DFT results

With r2SCAN + one-dimensional multiphonon theory with HSE06 coupling, we obtain for F on O's site next to interstitial H in monoclinic HfO2 [P21/c] (on the O site with 3 Hf neighbours at a mean 2.08 Å, net spin 1 μB at charge +1 and 0 μB at charge 0, in a metastable form at charge +1) (remark: one charge is never the lowest (negative U); one vibration describes it poorly; the host also self-traps holes; such values missed their lab check badly, and real capture can be far faster) a direct MPE hole capture cross section at room temperature (initial charge 0) of 1.3e-15 cm².

Calculations on Au on Ga's site in InGaZnO4 [P2/m] (with its cations ordered, net spin 1 μB at charge +1 and 0 μB at charge 0) with HISS + one-dimensional multiphonon theory with HSE06 coupling (remark: other routes probably dominate; such values missed their lab check badly, and real capture can be far faster) yield a direct MPE hole capture cross section at room temperature (initial charge 0) of 6.1e-18 cm².